At the HSE06 level, Li(Al)-Hf(Al) in wurtzite AlN (space group P63mc) (charge 0, spin 1/2, about C1 symmetry) shows a net unpaired spin on all aluminum atoms combined of 0.00 electrons, a net unpaired spin on all hafnium atoms combined of 0.00 electrons, a net unpaired spin on all lithium atoms combined of 0.03 electrons and a net unpaired spin on all nitrogen atoms combined of 0.96 electrons.

According to r²SCAN on HSE06 geometries, C on Al's site next to Mg on Al's site in α-Al2O3 (space group R-3c) (charge +2, spin 1, about C1 symmetry) has a net unpaired spin on all aluminum atoms combined of -0.03 electrons, a net unpaired spin on all carbon atoms combined of 0.00 electrons, a net unpaired spin on all magnesium atoms combined of 0.00 electrons and a net unpaired spin on all oxygen atoms combined of 2.03 electrons.